| Crystal | Space group | Case | Theory | Remark | Result |
|---|---|---|---|---|---|
| an adatom of Ga on free-standing monolayer 2H-WSe2 | - | - | HSE06 | such sites, shapes and spins missed their lab check | overall spin moment when the charge is +1 0.0 μ_B; Ga–Se bond length to the nearest neighbor (q = +1) 2.83 angstrom; elevation of the gallium atom above the sheet's outer plane of atoms with charge +1 2.06 angstrom; Bader net charge on gallium in charge state +1 0.68 e; overall spin moment when the charge is 0 1 μ_B; Ga–Se bond length to the nearest neighbor (q = 0) 2.80 angstrom |
| amorphous SiO2 with 4.1 OH per nm² | - | O atom (in a molecule with no bond to the surface; bonded to H and Si; accepting an H bond from O, donating an H bond to O) of intact adsorbed SiMe3(OH), coverage 0.69 per nm² | PBEsol ΔSCF on r2SCAN+rVV10 geometries | its lab check passed, but had no case like this; one small patch, and a learned potential made the glass; the surface is metastable, as it has a lower form | E<sub>B</sub>(O 1s) (adsorbate-free surface E<sub>vac</sub> = 0, calibrated to one experimental line) 537.76 eV; XPS chemical shift of O 1s from the substrate component -0.40 eV |
| aqueous Si(SiH<sub>3</sub>)<sub>3</sub>-H + OH⁻ reaction (Si-H cleavage, Si cluster model) | - | 4 additional explicit H₂O, etchant at 1 mol L⁻¹, associative reaction path | ωB97M-V/SMD//B3LYP-D4 | this method missed its lab check | electronic complexation energy (reactant complex minus separated reactants) -24.5 kJ mol⁻¹; electronic energy of TS1 (Si–O bond formation) relative to the isolated reactants -12.8 kJ mol⁻¹; electronic energy of the adduct intermediate relative to the separated reactants -25.1 kJ mol⁻¹; E<sub>elec</sub> of the Si–H cleavage/H-transfer transition state TS2 relative to the sum of the isolated reactant energies 24.1 kJ mol⁻¹; electronic energy change from the isolated reactants to the product complex -81.0 kJ mol⁻¹ |
| a-In–Ga–Zn–O with cation ratio In:Ga:Zn = 2:1:2 | - | O atom (neighbours Zn at 1.99 Å (which has 5 O), In at 2.18 Å (5 O), In at 2.24 Å (5 O), In at 2.26 Å (6 O)), quenched structure 6, no defects | r2SCAN | not checked against measurements; a learned potential made the glass | initial-state ΔBE(O 1s) vs. the O mean in the defect-free film 0.08 eV |
| reaction Ir(MeCp)(cod)* → Ir(cyclo[CCH2CH2CHCHCH2CH2CH])(MeCp)* + H* on Ir(211) precovered with 7.7 NH per nm² | - | 1.82 nm² cell, cod: 1,5-cyclooctadiene | harmonic transition-state theory on r2SCAN+rVV10//rev-vdW-DF2 | the same calculation in rev-vdW-DF2 missed its lab check on clean surfaces' barriers; DFT didn't follow the whole path; may be too fast, as any rise to the separated fragments isn't counted | log10 k<sub>f</sub>(200 °C) in s⁻¹ 6.8; log10 k<sub>f</sub>(300 °C) in s⁻¹ 7.1; log10 k<sub>f</sub>(400 °C) in s⁻¹ 7.4 |
| otherwise bare InN(11-20) | - | reaction CH3* → CH2* + H* (decomposition of an adsorbed fragment; the group's H moves to a surface N atom that is three or more bonds from its site, and its C atom bonds to a surface In atom that is two bonds from its site) at two bonded surface atoms (In-CH3 and N-H), 1.40 nm² surface cell | transition-state theory on HSE06-D3(BJ)//r2SCAN+rVV10 | r2SCAN+rVV10 missed its lab check on barriers | decadic logarithm of the kinetic constant for passing over the barrier, k in s⁻¹, at 400 °C 2.1; decadic logarithm of the kinetic constant for passing over the barrier, k in s⁻¹, at 550 °C 4.1; decadic logarithm of the kinetic constant for passing over the barrier, k in s⁻¹, at 700 °C 5.5 |
| NbB2 | P6/mmm | Re migration by the vacancy mechanism, on Nb's site, paired with a vacancy of Nb | r2SCAN | - | Bader charge on Re at the saddle point 0.27 e; local magnetic moment on Re in the transition state 0 μ_B; transition-state relaxation volume 2.0 Å³; shortest Re-B interatomic distance at the saddle point 2.18 angstrom; shortest Re-Nb interatomic distance at the saddle point 2.59 angstrom |
| CH3 adsorbed on Si-terminated NiSi2(111) precovered with 5.2 CH3 per nm² | - | surface cell area 1.15 nm² | rev-vdW-DF2 | - | q<sub>ads</sub> (Bader) -0.63 e; ΔΦ<sub>ads</sub> -0.11 eV; largest harmonic frequency of the adsorbed species 3031 cm-1 |
| clean (110) surface of GaAs | - | surface As atom (bonded to H and 3 Ga; 0.4 Å below the adsorbate-free surface's top heavy atom) beside the adsorbed product of the step H2S → SH* + H* (H2S dissociates at a bond to H), θ = 0.74 nm⁻² | HSE06 ΔSCF on r2SCAN+rVV10 geometries | its lab check passed, but had no case like this; the product may have lower forms | XPS chemical shift of As 3d5/2 from the substrate component 0.62 eV |
| bond-breaking step CH<sub>3</sub>OH* → CH<sub>3</sub>O* + hydrogen adatom on ruthenium (0001) with a preadsorbed C<sub>2</sub>H<sub>5</sub> density of 5.9 nm⁻² | - | surface cell area 1.02 nm² | harmonic transition-state theory on r2SCAN+rVV10//rev-vdW-DF2 | the same calculation in rev-vdW-DF2 missed its lab check on clean surfaces' barriers | log10 k<sub>f</sub>(200 °C) in s⁻¹ 4.5; log10 k<sub>f</sub>(300 °C) in s⁻¹ 5.7; log10 k<sub>f</sub>(400 °C) in s⁻¹ 6.6; log10 of the site-normalized backward rate constant in s⁻¹ at unit coverages, 300 °C 3.2; common logarithm of the reaction probability per surface collision from the gas phase at 300 °C, layer blocking not included -6.5 |
| the reaction TiBr4* + SiI3* → TiBr3* + SiBrI3* on Si/Ti-terminated C54-TiSi2(131) (axes a < b < c) | - | - | harmonic transition-state theory on r2SCAN+rVV10//rev-vdW-DF2 | the same calculation in rev-vdW-DF2 missed its lab check on barriers; a reactant or product has no intact minimum; further bonds break past the saddle | log10 of the forward reaction rate per site in s⁻¹ at unit coverages and 200 °C 0.5; log10 of the forward reaction rate per site in s⁻¹ at unit coverages and 300 °C 2.6; log10 of the forward reaction rate per site in s⁻¹ at unit coverages and 400 °C 4.1 |
| product adduct in the gas-phase ligand-exchange reaction of PtF<sub>6</sub> with In(CH<sub>3</sub>)<sub>3</sub> to give Pt(CH<sub>3</sub>)F<sub>5</sub> and In(CH<sub>3</sub>)<sub>2</sub>F | - | in the S = 1 spin state | ωB97X-D3(BJ) | - | indium–fluorine distance for the bond that the reaction forms 1.94 angstrom; Mayer bond order (MBO) of the In–F bond created during the reaction 0.89 |
| polar o-ZrO<sub>2</sub> with 12.5% of the cations replaced by Ti | - | (001) epitaxial film, biaxial strain of 0%, alloy modelled by one Zr<sub>28</sub>Ti<sub>4</sub>O<sub>64</sub> SQS, spatially uniform switching where the spacer layers turn polar and the polar layers turn into spacers | LDA | the same calculation in r2SCAN+rVV10 missed its lab check; real films switch at far lower fields | ideal coercive field from the steepest point of the switching energy profile, forward 9.5 MV/cm; intrinsic coercive field from the maximum slope of the switching path, backward 8.5 MV/cm |
| aqueous F⁻-induced Si–Si bond cleavage of SiH<sub>2</sub>–SiH<sub>2</sub> within the SiH<sub>2</sub>(SiH<sub>2</sub>)<sub>5</sub> ring, a cluster model for a-Si | - | 3 additional explicit H₂O, etchant at 1 mol L⁻¹, associative reaction path | ωB97M-V/SMD//B3LYP-D4 | this method missed its lab check; the change with temperature is unreliable | Δ‡G at 80 °C (greatest increase from the reactants or any preceding local minimum) 103.6 kJ mol⁻¹; base-10 logarithm of the per-bond Eyring rate in s⁻¹ at 80 °C and an etchant concentration of 1 mol L⁻¹ -2.5 |
| HfO<sub>2</sub> | Pca2<sub>1</sub>, no. 29 | H<sub>i</sub>–Ti<sub>Hf</sub> pair, charge 0, spin 1/2, about C1 symmetry, nucleus: Ti with 7 O at 2.08 to 2.34 Å and 1 H at 2.30 Å, part of the defect and with the most spin | HSE06 | not checked against measurements; the electron may be partly the host's own | C<sub>Q</sub>(⁴⁷Ti) 56.3 MHz; η<sub>Q</sub> 0.56 |
| decomposition of Al(CH<sub>3</sub>)Cl* to AlCl* + CH<sub>3</sub>* on D0₂₃-structured (I4/mmm) ZrAl<sub>3</sub>(110) with Al termination | - | - | optB88-vdW//rev-vdW-DF2 | this method puts whole depositions too far uphill | surface reaction energy ΔE, each adsorbate in its own cell 0.43 eV |
| substrate-free ZrO<sub>2</sub> film with a thickness of 6 cation layers, cut parallel to the (011) plane of the polar Pca21 crystal | - | polar axis along c, clean surfaces | r2SCAN+rVV10 | not checked against measurements; it may have no barrier to the lower form; only metastable; the k-mesh can miss a band edge | E<sub>ea</sub> relative to the bulk conduction-band edge (positively polarised face) 1.57 eV; χ (bulk CBM, P⁻ surface) 2.63 eV |
| the gas-phase oxygen transfer Mo(EtCp)2 + N2O → MoO(EtCp)2 + N2 | - | - | PBE0-D3(BJ)//ωB97X-D3(BJ) | the same calculation in ωB97M-V missed its lab check on activation energies; a far lower saddle may exist | enthalpy barrier at 298 K with respect to the free reactants on the triplet potential energy surface 1.3 kJ mol⁻¹ |
| an interstitial N2 molecule in amorphous In-Ga-Zn oxide (In:Ga:Zn = 2:3:1) | - | - | HSE06 (relaxed in HSE06) | a learned potential made the glass; not checked against measurements; a lower hop is often missed; one hop doesn't show how mobile it is | site-to-site standard deviation of the lowest activation energy for a single N<sub>2</sub> hop (sites beside voids, charge 0) 0.71 eV |
| CHCHCH* dissociation into C<sub>2</sub>H<sub>2</sub>* and CH* on the Co/Si-terminated CoSi<sub>2</sub>(110) surface | - | - | harmonic transition-state theory on RPBE//rev-vdW-DF2 | the barrier may be too low, as DFT didn't follow the whole path; a much lower path may exist | log10 k<sub>f</sub>(200 °C) in s⁻¹ -9.2; log10 k<sub>f</sub>(300 °C) in s⁻¹ -5.2; log10 k<sub>f</sub>(400 °C) in s⁻¹ -2.4; log10 of the site-normalized backward rate constant in s⁻¹ at unit coverages, 300 °C 0.8 |
| first transition state in the aqueous oxidation of the Si-C bond of Si(OH)2F-CH2SiH3 (a cluster model of SiC or SiCO) by H2O2 | - | 3 further explicit waters, etchant at 1 mol/L, multistep oxidation; at this point: Si-O forms and H transfer | ωB97M-V/SMD//B3LYP-D4 | - | Si(central)–C(leaving) Wiberg index 0.75; IAO partial charge of the central Si 1.82 e; IAO charge on the leaving C -1.12 e; Wiberg bond index of the forming Si–O bond 0.36 |
| indium zinc oxide (amorphous, 5 In per 1 Zn) | - | O atom (bonded to 2 In and 2 Zn; 3.10 Å from the defect) at an O vacancy holding two H (charge 0; as two H on metals; the missing O was bonded to 2 In and 1 Zn; nearest metals Zn at 2.0 Å, In at 2.2 Å, In at 2.5 Å, Zn at 2.7 Å and In at 3.5 Å) | r2SCAN | not checked against measurements; a learned potential made the glass; includes a lasting rearrangement of the glass; with the core hole its sign may differ | initial-state ΔBE(O 1s) vs. the O mean in the defect-free film 0.00 eV; initial-state contribution to the O 1s binding energy shift, referenced to the same atom with no defect present 0.27 eV |
| near-interface Si dangling bond (three N neighbours) with an extra O, Si<sub>3</sub>N<sub>4</sub> on polar-face Al<sub>0.25</sub>Ga<sub>0.75</sub>N | - | depth 1.0 Å in a-Si<sub>3</sub>N<sub>4</sub> from interface 2 with the N face (000-1) of Al<sub>0.25</sub>Ga<sub>0.75</sub>N | r2SCAN | one site in one model; a metastable level in HSE06; a lower structure may be missing; the passivant also bonds to other atoms; the same calculation in HSE06 missed its lab check | (0/-1) charge transition level above the VBM of Al<sub>0.25</sub>Ga<sub>0.75</sub>N 0.62 eV |
| the reaction Si2Cl6* → 2 SiCl3* on Si-terminated TaSi2(10-12) precovered with 15.7 F per nm² | - | 1.53 nm² cell | harmonic transition-state theory on r2SCAN+rVV10//rev-vdW-DF2 | the same calculation in rev-vdW-DF2 missed its lab check on clean surfaces' barriers; the layer has a lower arrangement that the search missed; the barrier may be far too high, as the path may not begin at the reactant's lowest pose; the surface itself rearranges; counts from the reactant's rearranged layer; the top may be too high, as its layer is in a higher form than the reactant's; the search may have missed a lower arrangement of the layer; may include a further rebuilding of the surface; may be too fast, as any rise to the separated fragments isn't counted; further bonds break past the saddle | common logarithm of the reaction probability per surface collision from the gas phase at 300 °C, layer blocking not included -40.0 |
| single Na adatom on monolayer MoTe<sub>2</sub> | - | - | transition-state theory on HSE06//r2SCAN+rVV10 with r2SCAN+rVV10's prefactor | the same calculation in r2SCAN+rVV10 missed its lab check on barriers; only a scale, as the barrier is under 3 kT | single-path hopping rate in the most favourable direction at 25 °C 2.6e+11 s⁻¹; single-path hopping rate in the most favourable direction at 100 °C 3.9e+11 s⁻¹; single-path hopping rate in the most favourable direction at 250 °C 6e+11 s⁻¹; single-path hopping rate in the most favourable direction at 400 °C 7.7e+11 s⁻¹ |
| BP | F-43m, no. 216 | under uniaxial tension along [111], all other stress components relaxed | PBEsol | - | true tensile stress at 1% strain 4.03 GPa; true tensile stress at 2.5% strain 9.74 GPa; true tensile stress at 5% strain 18.3 GPa; true tensile stress at 7.5% strain 25.5 GPa; true tensile stress at 10% strain 31.2 GPa; true tensile stress at 12.5% strain 35.3 GPa |
| N vacancy with added S near the interface of Si<sub>3</sub>N<sub>4</sub> on the polar faces of GaN | - | 1.4 Å deep in GaN, interface 1, Ga-face (0001) GaN/Si<sub>3</sub>N<sub>4</sub> | HSE06 | one site in one model; not checked against measurements | energy gain on capture of a free S atom (positive if bound) without change of the charge state +1 4.60 eV; energy released on binding a free S atom when E<sub>F</sub> lies at the top of the GaN valence band 3.71 eV; energy released on binding a free S atom with the Fermi level in the middle of the GaN band gap 4.60 eV |
| wurtzite GaN | P6<sub>3</sub>mc, no. 186 | Mn<sub>Ga</sub>–B<sub>Ga</sub> pair, charge -1, spin 5/2, about C1 symmetry, nucleus: Mn with 4 N at 2.07 to 2.12 Å, part of the defect and with the most spin | DD-PBE0 on HSE06 geometries | not checked against measurements | e²Qq/h (⁵⁵Mn) 12.2 MHz |
| gaseous Fe(CO)4(PF3)⁻ | - | doublet, anion of: tetracarbonyl(trifluorophosphine)iron | ωB97X-D3(BJ) | the ion is at best metastable | highest Hirshfeld spin population on one carbonyl ligand 0.51; Hirshfeld spin density on the trifluorophosphine ligand 0.02 |
| bare InAs(001)-β2(2×4) | - | reaction InCH3(g) → InCH3* (adsorption of a growth species), 2.96 nm² surface cell | HSE06-D3(BJ)//r2SCAN+rVV10 | not checked against measurements | adsorption energy E<sub>ad</sub> (more negative means stronger binding) -2.03 eV |
| clean Si(111)(2×2) with adatoms | - | band of the symmetric Ge-H stretch of GeH3 bonded to Si (2 modes per cell) at the reacting site after the step Ge2H6(g) → GeH3* + GeH3* (at an adatom and the nearest rest atom (bare Si and bare Si)), cell area 1.5 nm² | PBEsol | the product may have lower forms | mean harmonic wavenumber weighted by IR intensity 2057 cm-1 |
| near-interface hydrogen interstitial in a-Al<sub>2</sub>O<sub>3</sub>/bixbyite-In<sub>2</sub>O<sub>3</sub>(001) | - | site 2.1 Å deep in the bixbyite In<sub>2</sub>O<sub>3</sub> from interface 1, bound to 1 O (charge +1) or to 1 In (charge -1) | HSE06 | one site in one model; one charge is only metastable; its depth differs with its charge; this method missed its lab check | ε(+1/0) − E<sub>VBM</sub> of bixbyite In<sub>2</sub>O<sub>3</sub> 5.43 eV; transition level below conduction band of bixbyite In2O3 (+1/0) -2.83 eV; trap energy E<sub>T</sub> − E<sub>V</sub> for the +1/0 transition, with respect to the a-Al<sub>2</sub>O<sub>3</sub> valence band 5.59 eV; trap level (+1/0) below E<sub>C</sub> of a-Al<sub>2</sub>O<sub>3</sub> -0.15 eV |